decomposition of N₂H₄* to NH₂NH* + H* over Ru(0001) in the presence of coadsorbed cyclopentadienyl (Cp) at 1.3 nm⁻², simulation cell of 1.59 nm² in the surface plane by RPBE//rev-vdW-DF2 → forward activation barrier from the adsorbed reactant 0.96 eV, Ea,rev (from separately adsorbed products) 1.56 eV
reaction Mo((CH3)3CN)2(N(CH3)2)2* → Mo((CH3)3CN)(N(CH3)2)2* + (CH3)3CN* on Mo(110) by RPBE//rev-vdW-DF2 → forward activation barrier from the adsorbed reactant 0.21 eV, apparent activation energy relative to the gas-phase reactant -0.22 eV